DFT results

At the rVV10 level, rhombohedral HfTiSnS6 (space group R3, #146) shows a calculated widest band gap in the vicinity of the Fermi level of 0.267 eV and a calculated energy gap between occupied and unoccupied states of 0.267 eV.

According to optB88-vdW, Hf substituting for Ga (site 1 of 2) in GaSe (space group P-6m2) (1 in 16) (remark: doubtful) has a total spin magnetic moment of the cell of 0.000 Bohr magnetons and a maximum spin magnetic moment on a single atom of 0.000 Bohr magnetons.